Relaxed structures from a DFT study of these cases:
- the reaction Hf(OiPr)2* + Cl* + iPrOH(g) → Hf(OiPr)3* + HCl(g) at a top Hf atom (originally bonded to 4 O and 3 Cl) on chlorinated monoclinic HfO2(-111), with 9.2 Cl per nm²
- the reaction Hf(OiPr)3* + Cl* → Hf vacancy + HfCl(OiPr)3(g) at a top Hf atom (originally bonded to 4 O and 3 Cl) on chlorinated monoclinic HfO2(-111), with 9.2 Cl per nm²
- the reaction Hf* + 4 Cl* → Hf vacancy + HfCl4(g) at a top Hf atom (originally bonded to 4 O and 3 Cl) on chlorinated monoclinic HfO2(-111), with 9.2 Cl per nm²
- the reaction Hf* + 4 Cl* + 3 iPrOH(g) → Hf vacancy + HfCl(OiPr)3(g) + 3 HCl(g) at a top Hf atom (originally bonded to 4 O and 3 Cl) on chlorinated monoclinic HfO2(-111), with 9.2 Cl per nm²
- a top Hf atom (originally bonded to 4 O and 3 Cl) carrying 2 OiPr (the surface has 2 Cl fewer) on chlorinated monoclinic HfO2(-111), with 9.2 Cl per nm²
- a top Hf atom (originally bonded to 4 O and 3 Cl) carrying 3 OiPr (the surface has 3 Cl fewer) on chlorinated monoclinic HfO2(-111), with 9.2 Cl per nm²

They can include metastable forms and reference structures, such as a clean host or a free molecule. Learned potentials proposed many of the starting structures, and made any amorphous part.

A slab (C9Cl21H21Hf36O63), relaxed in r2SCAN+rVV10 with the first 42 atoms held:
150
Lattice="11.8704 0 0 -4.9449 11.0328 0 0 0 30" pbc="T T F"
Cl 4.511 2.11 6
Cl -1.092 5.788 6.001
Cl 5.171 9.465 6
Cl -0.351 2.509 6.469
Cl 5.913 6.187 6.468
Cl 0.31 9.863 6.469
Cl 7.944 3.608 6.684
Cl 2.34 7.286 6.684
Cl -3.265 10.963 6.684
Cl 7.888 0.628 6.99
Cl 2.283 4.305 6.99
Cl -3.322 7.982 6.99
O 10.39 0.469 8.192
Hf 9.594 2.335 8.177
O 4.785 4.146 8.191
Hf 3.989 6.012 8.177
O -0.821 7.824 8.192
Hf -1.616 9.69 8.177
Hf 3.752 2.41 8.281
Hf -1.853 6.087 8.281
Hf 4.413 9.765 8.281
O 4.139 0.48 8.472
O -1.466 4.158 8.473
O 4.799 7.835 8.473
Hf 6.124 0.074 8.667
Hf 0.519 3.752 8.666
Hf 6.784 7.429 8.666
O 1.78 2.051 8.759
O 8.045 5.729 8.76
O 2.44 9.406 8.759
Hf 0.452 0.42 8.874
Hf 6.717 4.098 8.874
Hf 1.112 7.775 8.874
O 5.896 2.092 9.122
O 0.29 5.77 9.121
O 6.556 9.447 9.121
O -0.585 2.196 9.509
O 5.681 5.873 9.509
O 0.076 9.551 9.509
O 8.383 2.891 9.671
O 2.777 6.569 9.671
O -2.828 10.246 9.671
O 3.753 2.935 10.377
O -1.866 6.589 10.374
O 4.444 10.289 10.41
O 6.623 0.198 10.743
O 1.012 3.838 10.745
O 7.275 7.542 10.752
O 0.252 0.302 11.009
O 6.494 3.967 10.966
O 0.883 7.654 10.992
Hf 5.442 2.015 11.246
Hf -0.175 5.704 11.272
Hf 6.098 9.383 11.318
O 4.856 7.763 11.448
O 4.18 0.408 11.451
O -1.408 4.077 11.498
Hf -0.259 2.311 11.635
Hf 5.967 5.969 11.553
Hf 0.388 9.667 11.624
Hf 8.525 3.465 11.68
Hf 2.906 7.173 11.713
Hf -2.684 10.83 11.699
O 9.679 1.692 11.846
O 4.064 5.372 11.806
O -1.558 9.055 11.823
Hf 8.419 0.08 11.981
Hf 2.824 3.767 11.989
Hf -2.779 7.437 11.968
O 7.947 5.501 12.346
O 2.439 9.216 12.266
O 1.763 1.854 12.404
O 7.251 1.941 12.493
O 1.583 5.577 12.458
O -3.989 9.267 12.563
O 4.487 2.802 12.815
O -1.135 6.518 12.856
O 5.167 10.19 12.952
O 0.482 10.17 13.606
O -0.198 2.679 13.704
O 3.063 7.263 13.747
O 8.916 3.591 13.792
O -2.41 10.926 13.804
Cl 5.732 6.639 14.043
O 8.018 0.036 14.114
O -3.194 7.309 14.078
O 2.749 4.011 14.184
O 6.467 3.853 14.385
Hf 7.852 5.336 14.428
Hf 2.199 9.042 14.39
Hf 1.416 1.561 14.495
Hf 7.608 2.033 14.625
Hf 1.867 5.81 14.573
O 0.78 7.593 14.625
Hf -3.453 9.284 14.681
O -4.777 10.981 14.793
Hf 4.58 3.18 14.859
O 0.048 5.102 14.932
Hf -1.122 6.955 14.994
O -1.508 8.957 14.984
Hf 5.054 10.715 15.021
O 5.731 1.457 15.09
Hf -0.67 10.916 15.111
Hf -1.345 3.57 15.153
O 9.632 1.614 15.278
O 3.264 1.702 15.276
O -2.348 5.336 15.48
O 3.906 9.08 15.533
Cl 7.155 8.046 16.426
Cl 0.536 2.712 16.645
Cl 1.08 9.941 16.605
Cl 8.019 3.355 16.796
Cl 2.676 6.559 16.855
Cl -2.588 10.623 16.903
Cl 4.624 4.035 17.074
O 5.305 10.349 17.137
Cl -0.897 7.082 17.406
Hf 4.329 8.516 17.529
H -0.074 0.553 17.653
H 9.625 1.761 17.96
C 10.962 0.079 18.163
H 6.36 5.583 18.408
O 5.298 7.308 18.622
C 10.029 1.118 18.737
O 3.114 9.239 18.774
H 7.233 9.446 18.822
H 7.962 7.31 19.142
H 9.195 0.634 19.249
C 6.061 6.265 19.212
C 6.567 10.199 19.235
H 10.566 1.741 19.455
H 1.02 7.756 19.491
H 0.674 10.258 19.463
H 4.271 5.17 19.709
H 5.764 9.703 19.789
H 6.962 0.308 19.864
C 7.309 6.826 19.869
H -4.735 10.799 19.948
C 2.478 9.234 20.049
C 1.519 10.408 20.136
C 5.181 5.519 20.197
H 2.498 7.081 20.198
H 7.872 6.013 20.332
C 1.783 7.903 20.257
H 5.711 4.651 20.596
H 7.044 7.546 20.646
H 3.272 9.357 20.799
H 4.908 6.175 21.028
H 1.304 7.876 21.238
H 1.138 10.506 21.154

A molecule (C9ClH21HfO3), relaxed in r2SCAN+rVV10:
35
C9ClH21HfO3
Hf 1.394 0.163 -0.424
Cl 3.671 -0.264 -0.934
O 0.378 -1.42 -0.696
C -0.489 -2.519 -0.528
C -1.913 -2.019 -0.357
C -0.024 -3.354 0.651
H -0.427 -3.123 -1.443
H -2.211 -1.411 -1.211
H -1.986 -1.409 0.547
H -2.609 -2.855 -0.266
H -0.081 -2.764 1.57
H 1.009 -3.673 0.509
H -0.649 -4.241 0.77
O 1.224 0.702 1.39
C 0.855 0.999 2.717
C 1.814 0.309 3.67
C -0.588 0.583 2.947
H 0.94 2.086 2.846
H 2.841 0.606 3.459
H 1.738 -0.775 3.556
H 1.581 0.566 4.705
H -0.688 -0.497 2.817
H -1.248 1.081 2.235
H -0.91 0.841 3.957
O 0.711 1.536 -1.553
C -0.121 2.252 -2.439
C -1.453 1.536 -2.576
C 0.588 2.414 -3.772
H -0.29 3.245 -1.999
H -1.297 0.541 -3
H -1.931 1.426 -1.601
H -2.128 2.09 -3.231
H 0.761 1.434 -4.224
H -0.014 3.012 -4.458
H 1.552 2.904 -3.634
